Computed values

hexagonal ZnO (P63mc) in which Si substitutes for 1.39% of the Zn (dopant concentration 5.9×10²⁰ cm⁻³), neutral dopants on a regular lattice, r2SCAN cell of the dopant-free crystal, SOC off by DFT-r2SCAN (remark: not checked against measurements) -> height of the Fermi level above the conduction band bottom in the undoped crystal with the same free-electron density and a uniform neutralising background 1.222 eV
a-InGaZnO₄ at a low density of 5.53 g/cm³, O atom (bonded to 1 In and 2 Ga; 3.13 Å from the defect) at an O vacancy (charge 0; the missing O was bonded to 3 In and 1 Ga; nearest metals In at 1.5 Å, Ga at 1.8 Å, In at 2.6 Å, In at 2.7 Å and Ga at 3.2 Å) by HSE06 on r2SCAN geometries (remark: such values missed their lab check; a learned potential made the glass; includes a lasting rearrangement of the glass) -> ¹⁷O quadrupole coupling constant (C_Q) 4.45 MHz
loss of one H atom from adsorbed CH₂CHCHC to the N/Ti-terminated TiN(100) surface, leaving CHCHCHC* and H* by r2SCAN+rVV10//rev-vdW-DF2 (remark: not checked against measurements) -> Δ_rE for separately adsorbed species 0.85 eV
gas-phase dissociative ionization e⁻ + AlMe2(SH) → AlMe2 + SH⁺ + 2 e⁻ by r2SCAN-D4//ωB97X-D3(BJ) (remark: not checked against measurements) -> 0 K thermochemical threshold energy 14.45 eV
TaF₅ on bare alpha-Al₂O₃(0001), 0.73 intact molecules per nm² by r2SCAN+rVV10 -> shortest Ta(adsorbate)-O(surface) bond length 2.09 angstrom, shortest F(adsorbate)-Al(surface) bond length 1.77 angstrom, largest-magnitude change in Ta-F bond length on adsorption (signed) 0.324 angstrom
fcc Al(111) with one adsorbed Ta atom per cell, 111 Å² surface cell by PBEsol + Boltzmann transport (remark: the same calculation in r2SCAN missed its lab check) -> diffusivity of surface scattering, 1 - p (0 if perfectly specular) 0.812, slope of film resistivity versus inverse thickness per surface, thick-film limit 7.25 μΩ cm nm, non-specular (diffuse) scattering cross section per defect 35.6 Å², resistivity-thickness product increment from surface defects, per unit areal density (1 nm⁻²), referenced to the clean surface 3.18 μΩ cm nm
amorphous SiO₂ with 4.1 OH per 100 Å² of surface, (benzene)(1,3-cyclohexadiene)ruthenium adsorbed, lateral cell area: 1.45 nm² by transition-state theory on ωB97M-V//r2SCAN+rVV10 (remark: not checked against measurements; one patch of a glass that a learned potential made; the slab has a lower form) -> activation energy for molecular desorption from the Arrhenius equation at 250 °C 1.03 eV, log10[k_des,mol (s⁻¹)] at 150 °C 5.6, log10[k_des,mol (s⁻¹)] at 250 °C 8.0, log10[k_des,mol (s⁻¹)] at 350 °C 9.6, log10[k_des,mol (s⁻¹)] at 450 °C 10.7
the aqueous equilibrium [Zn(C3H3O4)(H2O)5]⁺ ⇌ [Zn(C3H2O4)(H2O)4] + H2O + H⁺, ligand, in any protonation state: malonate by PBE0-D3(BJ)/SMD//B3LYP-D4 with 12 explicit outer waters (remark: the same calculation in ωB97M-V/SMD missed its lab check; the method's mean absolute error on like measurements is 2.2 log units) -> dissociation constant (pKa, 25 °C) 0.0
adsorbed SiF₂I₂ on the Si-terminated (011) facet of IrSi (axes chosen so that b < a < c) by detailed balance with unit sticking on r2SCAN+rVV10//rev-vdW-DF2 (remark: the same calculation in rev-vdW-DF2 missed its lab check on binding energies) -> log10(k_d/s⁻¹) for desorption at 200 °C 10.0, log10(k_d/s⁻¹) for desorption at 300 °C 11.1, log10(k_d/s⁻¹) for desorption at 400 °C 11.9
amorphous 1:1:4 indium-gallium-zinc oxide, O atom (bonded to 2 In and 2 Zn; 3.54 Å from the defect) at an O vacancy (charge 0; the missing O was bonded to 2 In and 2 Zn; nearest metals In at 1.8 Å, In at 2.2 Å, Zn at 2.4 Å, Zn at 3.0 Å and Zn at 3.4 Å) by DFT-r2SCAN (remark: not checked against measurements; a learned potential made the glass; it may ionize in a larger cell; with the core hole its sign may differ) -> initial-state O 1s core-level shift (CLS) from the mean O binding energy in the defect-free film 0.08 eV, initial-state O 1s core-level shift (CLS) from the same atom's binding energy in the pristine structure 0.11 eV
gaseous BH2(PH3), name: dihydrido(phosphine)boron by ωB97M-V//ωB97X-D3(BJ) -> positive-ion energy change on relaxing from the neutral's geometry -0.27 eV
single gas-phase pair of neutral Xe and La atoms, best candidate found for the electronic ground state by scalar-relativistic r2SCAN -> energy gap between the two lowest electronic configurations found at 0.35 Å 0.70 eV, energy gap between the two lowest electronic configurations found at 0.4 Å 0.95 eV, energy gap between the two lowest electronic configurations found at 0.5 Å 0.73 eV, energy gap between the two lowest electronic configurations found at 0.7 Å 0.08 eV, energy gap between the two lowest electronic configurations found at 0.8 Å 0.52 eV, energy gap between the two lowest electronic configurations found at 0.9 Å 0.04 eV
S replacing Mo at the coincidence heterointerface of the tetragonal polymorph of MoSi₂, (110) face, and the N-terminated (111) face of TiN, solute coverage 1 atom per 0.71 nm², 4:9 coincidence cell, 0.1° rotation, TiN strained 0.9% and 0.6% by DFT-PBEsol (remark: the same calculation in r2SCAN missed its lab check; an idealized interface, with no sites tried inside the TiN; the fracture surfaces are metastable; a lower, rearranged form isn't counted) -> ΔW_sep per solute atom (Rice-Wang), solute on the MoSi₂ fracture surface, negative for embrittlement -3.78 eV
Si(001)-(2×1) surface covered with adsorbed hydrogen, loss peak (mostly the Ge-H stretch of GeH bonded to three Si) in the infrared difference spectrum (after less before, reacting groups only, field normal to the surface, 20 cm-1 line width) of the step BH3(g) + H* → BH2* + H2(g) (at a surface Ge atom next to Si), lateral cell size 2.4 nm² by r2SCAN+rVV10 (remark: the product may have lower forms) -> ω_harm 2071 cm^-1
Si₀.₅Ge₀.₅(100)(2×1) with one Cl per dimer atom, after Cl-to-F exchange of 6.5 Cl/nm², lateral cell area of 1.23 nm² by r2SCAN+rVV10 (remark: a rebuilt layer, which a real surface needn't reach; from a provisional projection; one random arrangement of the alloy) -> ⟨ICOHP⟩ before modification (intact back bonds to Ge and Si, surface Si receiving 2 added F) -5.51 eV, ICOHP_avg of unbroken back bonds to Ge and Si (modified surface, surface Si bonded to 2 added F) -5.86 eV
Rh2 Si1(102) surface (space group Pnma), outer planes as cut: Si/Rh/Rh/Rh at depths of 0.0/0.2/0.7/1.1 Å, axes: 5.5 × 3.9 × 7.4 Å by RPBE//rev-vdW-DF2 (remark: not checked against measurements) -> WF 4.65 eV